First-principles data

monoclinic Ge5Si3C6 (#8), P_Ge defect (site 5 of 5), substitution level 1/20 | LDA | density of states within about 0.4 eV of the Fermi level: 0.145 states/eV per atom
orthorhombic La3YSb4 (#65), v_Sb^0 defect (next to 5 La and 1 Y), simulation box of 32 atoms | HISS | density of states within about 0.4 eV of the Fermi level: 0.221 states/eV per atom
NiAs-type PtSn, Fe_Pt defect, substitution level 1/16 | r2SCAN | density of states within about 0.4 eV of the Fermi level: 0.348 states/eV per atom | spin polarisation near the Fermi level: -3.44 % | largest spin moment on one atom: 2.681 μB
monoclinic Ti5Ta3C4 (#8) | mBEEF | density of states within about 0.4 eV of the Fermi level: 0.597 states/eV per atom
hexagonal pentatitanium trisilicide (#193), Fe_Si defect, substitution level 1/12 | r2SCAN+rVV10 | density of states within about 0.4 eV of the Fermi level: 0.728 states/eV per atom
tetragonal MgCdTa2Cu8 (#115) | PBEsol | density of states within about 0.4 eV of the Fermi level: 0.669 states/eV per atom | energy of mixing from MgTaCu4 and CdTaCu4 in the F-43m structure: -3.714 meV/atom
Y3Sc2 (R-3m), neutral Y vacancy (next to 3 Sc and 9 Y), 35-atom cell | r2SCAN+SOC | density of states within about 0.4 eV of the Fermi level: 1.655 states/eV per atom
cubic TiMoMn4 (#216) | LDA | density of states within about 0.4 eV of the Fermi level: 1.462 states/eV per atom
hexagonal lithium borocarbide (#187) | r2SCAN | density of states within about 0.4 eV of the Fermi level: 0.041 states/eV per atom | shear modulus (Hill average): 125.5 GPa | Young's modulus (Hill average): 297.8 GPa | elastic constant C11: 666.6 GPa | elastic constant C12: 92.05 GPa | elastic constant C13: -14.45 GPa
cubic Ti12Ir2CuNi (#202) | LDA | density of states within about 0.4 eV of the Fermi level: 1.344 states/eV per atom
hcp Ag (P63/mmc) | LDA | density of states within about 0.4 eV of the Fermi level: 0.287 states/eV per atom
orthorhombic Au3Bi3In2 (#47) | r2SCAN | density of states within about 0.4 eV of the Fermi level: 0.430 states/eV per atom
hexagonal Pd2Ag7 (#189) | r2SCAN | density of states within about 0.4 eV of the Fermi level: 0.277 states/eV per atom
orthorhombic Sr2Fe3O3Se2 (#55), As_Se defect, substitution level 1/8 | r2SCAN+rVV10 | density of states within about 0.4 eV of the Fermi level: 0.231 states/eV per atom | spin polarisation near the Fermi level: -75.41 % | net spin moment of the cell: 48.98 μB | largest spin moment on one atom: 3.546 μB
rhombohedral Ti3TaC2 (#166) | SOGGA | density of states within about 0.4 eV of the Fermi level: 0.670 states/eV per atom
Mn3Al10 (P63/mmc), Co substituting for Al (12-fold site), 1 in 20 | r2SCAN | density of states within about 0.4 eV of the Fermi level: 0.445 states/eV per atom | spin polarisation near the Fermi level: -26.15 % | net spin moment of the cell: 14.43 μB | largest spin moment on one atom: 2.501 μB
LaRh2P2 (I4/mmm), neutral P-on-Rh antisite (4-fold site), 30-atom cell | r2SCAN | density of states within about 0.4 eV of the Fermi level: 0.367 states/eV per atom
cubic copper(II) chromite (#227), O_i^0 defect, simulation box of 28 atoms | r2SCAN | density of states within about 0.4 eV of the Fermi level: 0.362 states/eV per atom | spin polarisation near the Fermi level: 99.86 % | net spin moment of the cell: 20 μB | largest spin moment on one atom: 2.499 μB
orthorhombic Si4C3Ge (#25) | PBEsol | density of states within about 0.4 eV of the Fermi level: 0.109 states/eV per atom
cubic HfTiFeIr (#216) | r2SCAN | density of states within about 0.4 eV of the Fermi level: 0.479 states/eV per atom | spin polarisation near the Fermi level: 36.44 % | largest spin moment on one atom: 1.921 μB
BaZn2GeSi (I4mm), La substituting for Ba, 1 in 5 | SG4 | density of states within about 0.4 eV of the Fermi level: 0.271 states/eV per atom
FeGe2 (I4/mcm), Pb substituting for Ge, 1 in 16 | LDA | density of states within about 0.4 eV of the Fermi level: 0.564 states/eV per atom | spin polarisation near the Fermi level: -20.65 % | net spin moment of the cell: 11.58 μB | largest spin moment on one atom: 1.686 μB
HfTiVSe6, Va_Se^0 defect (next to 2 Ti and 1 V) in a sheet, simulation box of 27 atoms | PBEsol | density of states within about 0.4 eV of the Fermi level: 0.506 states/eV per atom | spin polarisation near the Fermi level: 44.51 % | net spin moment of the cell: 4.725 μB | largest spin moment on one atom: 1.239 μB
MnSnIn4S8 (R3m), neutral Sn-on-S antisite (next to 3 In and 1 Sn), 28-atom cell | LDA (remark: not the ground state) | density of states within about 0.4 eV of the Fermi level: 0.317 states/eV per atom | spin polarisation near the Fermi level: -13.99 % | net spin moment of the cell: 5.709 μB | largest spin moment on one atom: 3.725 μB
monoclinic Ta6W5Al (#12), Zr_W defect (site 3 of 3), substitution level 1/10 | MS0 | density of states within about 0.4 eV of the Fermi level: 0.720 states/eV per atom
orthorhombic NbMoSSe3 (#25), Mo_Nb^0 defect (next to 6 Se), simulation box of 24 atoms | LDA | density of states within about 0.4 eV of the Fermi level: 0.475 states/eV per atom
trigonal Zr4TiNbN6 (#156), v_N^0 defect (site 5 of 6), simulation box of 48 atoms | HSE06 | density of states within about 0.4 eV of the Fermi level: 0.306 states/eV per atom
Sc6N5 (C2/m) | optB86b-vdW | density of states within about 0.4 eV of the Fermi level: 0.235 states/eV per atom
tetragonal USbTe (#129), Hf_U defect, substitution level 1/8 | r2SCAN | density of states within about 0.4 eV of the Fermi level: 0.781 states/eV per atom | spin polarisation near the Fermi level: 75.35 % | net spin moment of the cell: 19.29 μB | largest spin moment on one atom: 2.671 μB
paramontroseite vanadium dioxide, H_O defect (site 1 of 2), substitution level 1/16 | PBEsol | density of states within about 0.4 eV of the Fermi level: 0.531 states/eV per atom | spin polarisation near the Fermi level: 84.93 % | net spin moment of the cell: 9 μB | largest spin moment on one atom: 0.973 μB
orthorhombic Ir14PtAl3 (#65), intermediate pair configuration | HSE06 | density of states within about 0.4 eV of the Fermi level: 0.627 states/eV per atom
triclinic Pt2Pd13 (#2), v_Pd^0 defect (site 6 of 7), simulation box of 30 atoms | r2SCAN+rVV10 | density of states within about 0.4 eV of the Fermi level: 1.592 states/eV per atom